First-principles data

r2SCAN+rVV10 with HSE06 band edges run on MgMoTeO6 in #18, native oxygen interstitial, at the chemical potential limit most favorable to the defect finished: defect formation enthalpy with the Fermi energy at midgap = 2.48 eV
r²SCAN run on Mg4Pd3Au in R-3m, (0001) surface, ending in Au over Mg and, on the other side, ending in Mg over Pd and Mg finished: average surface energy = 1.22 J/m^2, directionally averaged mean tensile surface stress f = 0.9 N/m
r²SCAN run on α-Al2O3 in #167, calcium–calcium defect pair (Ca(Al)–Ca(Al)) finished: binding energy of the complex for (Ca(Al)–Ca(Al))^{0} from Ca(Al)^{0} + Ca(Al)^{0} (isolated defects minus complex) = 0.43 eV, binding energy of the complex for (Ca(Al)–Ca(Al))^{-} from Ca(Al)^{-} + Ca(Al)^{0} (isolated defects minus complex) = 0.42 eV, binding energy of the complex for (Ca(Al)–Ca(Al))^{2-} from Ca(Al)^{-} + Ca(Al)^{-} (isolated defects minus complex) = -0.39 eV
r2SCAN+U run on YTixFe1−xO3 (x = 0.75) in #62, configurationally random alloy finished: average titanium–oxygen nearest-neighbour (NN) separation = 2.03 Å, average iron–oxygen nearest-neighbour (NN) separation = 2.12 Å
r²SCAN run on Heusler UAu2In(111) surface, outermost layer half a layer of In, subsurface Au finished: surface formation energy = 1.13 J/m^2
r2SCAN on a learned potential's paths run on LaMg9Rh3 in #12, magnesium vacancy diffusion, path: the easiest that leads in all three directions finished: migration barrier Em for 3D percolation = 0.61 eV
r2SCAN with HSE06 band edges run on Ag2BeGeS4 in #82, aluminum substituting for germanium finished: number of unpaired spins in charge state 0 = 1, number of unpaired spins in charge state -1 = 0.00
r²SCAN run on RhAsS(001) surface in #29, outermost layer S, subsurface Rh and, on the other side, outermost layer As, subsurface Rh finished: average surface energy = 1.30 J/m^2, directionally averaged mean tensile surface stress f = 0.1 N/m
HSE06 run on NaLi3BaB6O12(01-12) surface in #148, outermost layer O, subsurface B, from the bulk band edges finished: conduction band minimum below the vacuum level = -0.36 eV
r2SCAN+rVV10 run on alpha-HgI2(114) surface in #137, outermost layer I, subsurface Hg finished: surface formation energy = 0.21 J/m^2
r²SCAN run on Sr2Zn2As3(010) surface in #12, outermost layer Sr2Zn2As3, subsurface Sr2Zn2As3, from the bulk band edges finished: ionization potential (IP) = 3.28 eV
r2SCAN with HSE06 band edges run on zinc-blende ZnS in F-43m, C on S's site, in the growth that favours it most finished: defect formation enthalpy with the Fermi energy at midgap = 3.76 eV